Computed values

Crystal, Space group, Theory, Result
LiTlY2Cl8, P2/m, r2SCAN+rVV10, "electrons per atom (filled shells, Tl 6s) 2.0; band centre from the valence band top (filled shells, Tl 6s) -2.88 eV; electrons per atom (filled shells, Tl 6p) 0.8; electrons per atom (filled shells, Y 4d) 1.5; electrons per atom (filled shells, Cl 3p) 5.5; band centre from the valence band top (filled shells, Cl 3p) -2.59 eV"
Ba₂MnPoO₆, "Fm3̄m, No. 225", r2SCAN+U, "electrons per atom (filled shells, Ba 5p) 5.9; band centre from the valence band top (filled shells, Ba 5p) -11.41 eV; electrons per atom (filled shells, Mn 3d) 4.8; band centre from the valence band top (filled shells, Mn 3d) -4.20 eV; electrons per atom (filled shells, Po 6p) 1.6; band centre from the valence band top (filled shells, Po 6p) -5.64 eV"
Tl2PbNi2O6, C2/m, r2SCAN+U, "electrons per atom (filled shells, Pb 6p) 0.9; band centre from the Fermi level (filled shells, Pb 6p) -4.65 eV; electrons per atom (filled shells, Ni 3d) 8.2; band centre from the Fermi level (filled shells, Ni 3d) -3.41 eV; electrons per atom (filled shells, O 2p) 4.9; band centre from the Fermi level (filled shells, O 2p) -3.35 eV"
Ba₂Si₂Te₅, "Pna2₁, No. 33", r2SCAN+rVV10, "electrons per atom (filled shells, Ba 5p) 6.0; band centre from the valence band top (filled shells, Ba 5p) -13.16 eV; electrons per atom (filled shells, Si 3p) 2.6; electrons per atom (filled shells, Te 5s) 1.8; band centre from the valence band top (filled shells, Te 5s) -10.54 eV; electrons per atom (filled shells, Te 5p) 4.7"
K₂CrF₆, "P6₃mc, No. 186", r2SCAN+U, "electrons per atom (filled shells, K 3p) 6.0; band centre from the valence band top (filled shells, K 3p) -10.60 eV; electrons per atom (filled shells, Cr 3d) 3.7; band centre from the valence band top (filled shells, Cr 3d) -3.30 eV; electrons per atom (filled shells, F 2p) 5.6; band centre from the valence band top (filled shells, F 2p) -2.91 eV"
Pt2CoGe, Fmmm, r²SCAN, "electrons per atom (filled shells, Pt 5d) 9.0; band centre from the Fermi level (filled shells, Pt 5d) -4.03 eV; electrons per atom (filled shells, Co 3d) 7.8; band centre from the Fermi level (filled shells, Co 3d) -2.44 eV; electrons per atom (filled shells, Ge 4s) 1.5; band centre from the Fermi level (filled shells, Ge 4s) -9.95 eV"
La₂Zn₄Al₃Ge, "P4̄m2, No. 115", r²SCAN, "electrons per atom (filled shells, La 5d) 2.5; band centre from the Fermi level (filled shells, La 5d) -2.25 eV; electrons per atom (filled shells, La 4f) 0.2; band centre from the Fermi level (filled shells, La 4f) -1.55 eV; electrons per atom (filled shells, Zn 3d) 9.9; band centre from the Fermi level (filled shells, Zn 3d) -7.66 eV"
La₂Cu₃AuAl₄, "P4̄m2, No. 115", r²SCAN, "electrons per atom (filled shells, La 5d) 2.3; band centre from the Fermi level (filled shells, La 5d) -2.08 eV; electrons per atom (filled shells, La 4f) 0.1; band centre from the Fermi level (filled shells, La 4f) -1.70 eV; electrons per atom (filled shells, Cu 3d) 9.7; band centre from the Fermi level (filled shells, Cu 3d) -3.28 eV"
Rb₄NaPu₃O₈, "C2/m, No. 12", r2SCAN+U, "electrons per atom (filled shells, Rb 4p) 5.9; band centre from the valence band top (filled shells, Rb 4p) -12.63 eV; electrons per atom (filled shells, Pu 6d) 1.4; band centre from the valence band top (filled shells, Pu 6d) -4.36 eV; electrons per atom (filled shells, Pu 5f) 5.0; band centre from the valence band top (filled shells, Pu 5f) -1.98 eV"
La2Au2Sn, P4/mbm, r²SCAN, "electrons per atom (filled shells, La 5d) 2.2; band centre from the Fermi level (filled shells, La 5d) -2.66 eV; electrons per atom (filled shells, La 4f) 0.2; band centre from the Fermi level (filled shells, La 4f) -2.20 eV; electrons per atom (filled shells, Au 5d) 9.5; band centre from the Fermi level (filled shells, Au 5d) -5.13 eV"
Ca₃Zn₂Sn₃, "Cmcm, No. 63", r²SCAN, "electrons per atom (filled shells, Zn 3d) 10; band centre from the Fermi level (filled shells, Zn 3d) -7.83 eV; electrons per atom (filled shells, Sn 5s) 1.7; band centre from the Fermi level (filled shells, Sn 5s) -7.66 eV; electrons per atom (filled shells, Sn 5p) 4.0; band centre from the Fermi level (filled shells, Sn 5p) -2.51 eV"
Cs₂AgP, "Cmcm, No. 63", r2SCAN+rVV10, "electrons per atom (filled shells, Cs 5p) 5.9; band centre from the valence band top (filled shells, Cs 5p) -9.84 eV; electrons per atom (filled shells, Ag 4d) 9.8; band centre from the valence band top (filled shells, Ag 4d) -4.22 eV; electrons per atom (filled shells, P 3p) 4.6; band centre from the valence band top (filled shells, P 3p) -1.20 eV"
Y5Rh4Zn, P4/mmm, r²SCAN, "electrons per atom (filled shells, Y 4d) 2.1; band centre from the Fermi level (filled shells, Y 4d) -2.36 eV; electrons per atom (filled shells, Rh 4d) 8.4; band centre from the Fermi level (filled shells, Rh 4d) -2.47 eV; electrons per atom (filled shells, Zn 3d) 9.9; band centre from the Fermi level (filled shells, Zn 3d) -7.30 eV"
LaNi6Ga4, P-6m2, r²SCAN, "electrons per atom (filled shells, Ga 4s) 1.2; band centre from the Fermi level (filled shells, Ga 4s) -6.99 eV; electrons per atom (filled shells, Ga 4p) 2.4; band centre from the Fermi level (filled shells, Ga 4p) -3.56 eV"
RbLiTcCl₆, "P3̄1c, No. 163", r2SCAN+rVV10, "electrons per atom (filled shells, Rb 4p) 6.0; band centre from the valence band top (filled shells, Rb 4p) -9.07 eV; electrons per atom (filled shells, Tc 4d) 5.1; band centre from the valence band top (filled shells, Tc 4d) -2.78 eV; electrons per atom (filled shells, Cl 3p) 5.5; band centre from the valence band top (filled shells, Cl 3p) -2.02 eV"
Sr₂ZrNbO₆, "Fm3̄m, No. 225", r²SCAN, "electrons per atom (filled shells, Zr 4d) 2.0; band centre from the Fermi level (filled shells, Zr 4d) -6.30 eV; electrons per atom (filled shells, Nb 4d) 2.8; band centre from the Fermi level (filled shells, Nb 4d) -6.27 eV; electrons per atom (filled shells, O 2p) 5.0; band centre from the Fermi level (filled shells, O 2p) -5.95 eV"
La2Rh3GaGe4, P-4m2, r²SCAN, "electrons per atom (filled shells, Ga 4s) 1.0; band centre from the Fermi level (filled shells, Ga 4s) -7.14 eV; electrons per atom (filled shells, Ga 4p) 2.1; band centre from the Fermi level (filled shells, Ga 4p) -4.15 eV; electrons per atom (filled shells, Ge 4s) 1.3; band centre from the Fermi level (filled shells, Ge 4s) -8.99 eV"
CaMnAs₂O₇, "P2₁/c, No. 14", r2SCAN+U, "electrons per atom (filled shells, Mn 3d) 5.1; band centre from the valence band top (filled shells, Mn 3d) -2.27 eV; electrons per atom (filled shells, As 4s) 0.5; band centre from the valence band top (filled shells, As 4s) -9.90 eV; electrons per atom (filled shells, As 4p) 1.2; band centre from the valence band top (filled shells, As 4p) -6.03 eV"
Ni14PdCu, Amm2, r²SCAN, "electrons per atom (filled shells, Ni 3d) 8.8; band centre from the Fermi level (filled shells, Ni 3d) -2.27 eV; electrons per atom (filled shells, Pd 4d) 9.3; band centre from the Fermi level (filled shells, Pd 4d) -3.88 eV; electrons per atom (filled shells, Cu 3d) 9.7; band centre from the Fermi level (filled shells, Cu 3d) -2.96 eV"
Ca₄Bi₆O₁₃, "Amm2, No. 38", r²SCAN, "electrons per atom (filled shells, Bi 6s) 1.6; band centre from the valence band top (filled shells, Bi 6s) -8.27 eV; electrons per atom (filled shells, Bi 6p) 1.5; band centre from the valence band top (filled shells, Bi 6p) -3.40 eV; electrons per atom (filled shells, O 2p) 5.1; band centre from the valence band top (filled shells, O 2p) -2.23 eV"
SrPd₂O₄, "I4₁/a, No. 88", r²SCAN, "electrons per atom (filled shells, Pd 4d) 8.2; band centre from the Fermi level (filled shells, Pd 4d) -3.04 eV; electrons per atom (filled shells, O 2p) 4.9; band centre from the Fermi level (filled shells, O 2p) -3.07 eV"
K3Ac2BiS6, C2/m, r2SCAN+rVV10, "electrons per atom (filled shells, Ac 5f) 0.5; band centre from the valence band top (filled shells, Ac 5f) -2.09 eV; electrons per atom (filled shells, S 3p) 4.9; band centre from the valence band top (filled shells, S 3p) -1.05 eV"
Cs₂LiAmCl₆, "Fm3̄m, No. 225", r2SCAN+rVV10, "electrons per atom (filled shells, Cs 5p) 6.0; band centre from the valence band top (filled shells, Cs 5p) -7.31 eV; electrons per atom (filled shells, Am 6d) 1.9; electrons per atom (filled shells, Am 5f) 6.3; band centre from the valence band top (filled shells, Am 5f) -0.67 eV; electrons per atom (filled shells, Cl 3p) 5.5"
Ca₂La₂Sb₂N, "I4/mmm, No. 139", r2SCAN+rVV10, "electrons per atom (filled shells, Sb 5p) 4.2; band centre from the Fermi level (filled shells, Sb 5p) -2.74 eV; electrons per atom (filled shells, N 2p) 4.5; band centre from the Fermi level (filled shells, N 2p) -3.01 eV"